With PBEsol, we obtain for CsKMnF2Cl4 (I-4m2) a magnetic moment per atom of 0.33 μB/atom.

With LDA, we obtain for 2Ha-Se2Ta a mean density of states in a window of roughly ±0.2 eV centred on E_F of 0.839 states/eV per atom.

Calculations on L12 NbRh3 with r2SCAN (remark: without LO-TO splitting) yield a top zone-centre optical mode of 218 cm⁻¹.

With PBEsol, we obtain for AgAlSeTe (I2_12_12_1) a volume of 26.9 Å³ per atom.